Simulation summary

According to DFT (PBE), Er1 Fe10 Ge2 [P4/nmm] has a heat of formation of -0.1 eV per atom. According to rSCAN, a sheet of W2Se3Te (remark: doubtful: it includes the strain energy of another functional's geometry) has a heat of formation of -0.5 eV per atom. According to DFT (PBE), InCuFeMo [#99] (remark: doubtful: it includes the strain energy of another functional's geometry) has a heat of formation of 0.4 eV per atom. According to DFT (PBEsol), VHf$_{3}$CN$_{3}$ [#38] (remark: doubtful: it includes the strain energy of another functional's geometry) has a heat of formation of -1.5 eV per atom. According to MS2, SnGeO$_{4}$ [#31] (remark: doubtful: it includes the strain energy of another functional's geometry) has a heat of formation of -1.8 eV per atom. According to rev-vdW-DF2, B$_{6}$N$_{5}$P [#8] has a heat of formation of -0.9 eV per atom. According to LAK, YAs$_{3}$O$_{8}$ [#8] (remark: doubtful: it includes the strain energy of another functional's geometry) has a heat of formation of -1.7 eV per atom. At the optB88-vdW level, Sn$_{4}$S$_{5}$Se$_{3}$ [#156] (remark: doubtful: it includes the strain energy of another functional's geometry) shows a heat of formation of -0.1 eV per atom.